compound	symmetry	case	method	remark	result
AuZn₂Ga	P4/mmm	-	vdW-DF3-opt1	-	volume 15.8 Å³ per atom
RbKTl2Br2Cl2	P2/m	-	mBEEF	-	volume 37.4 Å³ per atom
Ga₂TaNbO₈	P2	-	PBEsol	-	formation energy -2.45 eV per atom
Y₃ZnAl₃Si₂	P6̄2m	-	PBEsol	-	density of states within about 0.2 eV of the Fermi level 0.410 states/eV per atom; shear modulus (Hill average) 57.53 GPa; Young's modulus (Hill average) 142.3 GPa; elastic constant C11 149.6 GPa; elastic constant C12 56.62 GPa; elastic constant C13 60.76 GPa
ordered Mg₀.₅Hg₀.₅O	R3̄m	-	HSE06	-	calculated band gap 3.29 eV
Ba₂Au₂SnAs	P6̄m2	-	AM05	-	formation energy -0.78 eV per atom
AlB6N4P3	R3m	+3% biaxial strain in the (0001) plane	r2SCAN	-	lattice constant a 3.035 Å; lattice constant c 50.47 Å; density 2.979 g/cm³; mean distance to the nearest neighbour 1.689 Å; shortest distance from B to its first shell of neighbours 1.518 Å; longest distance from B to its first shell of neighbours 1.948 Å
gallium vanadate	I4₁/amd	under 6 GPa pressure	HSE06	-	calculated band gap 4.15 eV
Co₄HfGa₃	Im3̄m	-	r2SCAN	-	density of states within about 0.4 eV of the Fermi level 0.474 states/eV per atom; spin polarisation near the Fermi level 17.45 %; highest zone-centre vibration of the computed cell 266.6 cm⁻¹; largest spin moment on one atom 0.574 μB; energy of mixing from CoGa and CoHf in the Pm-3m structure -1.333 meV/atom
MnAgGa	P6₃/mmc	in the MnCuGa lattice	MS-PBEl	-	calculated band gap 0.00 eV
AlGa₃SbAs₃	Pm	-	HSE06	-	calculated smallest direct gap 0.890 eV; hole mass (harmonic mean over directions) 0.165 m_e
MgMnPt4Au2N2	I4/mmm	-	PBEsol	not the ground state	magnetic moment 0.35 μB per atom
YAl3N4	I-42m	on the lattice of YGa3N4	DD-r²SCANH+SOC	-	calculated band gap 4.24 eV
ZnCd₂SeTe₂	P3m1	-	LDA	-	shear modulus (Hill average) 16.17 GPa; Young's modulus (Hill average) 43.81 GPa; elastic constant C11 71.45 GPa; elastic constant C12 37.71 GPa; elastic constant C13 36.55 GPa; elastic constant C33 88.82 GPa
Hf₂SnPtTe₈	P3m1	-	rVV10	-	bulk modulus 35 GPa
Mg₄Ga₄PN₃	I4mm	-	PBEsol	-	formation energy -0.38 eV per atom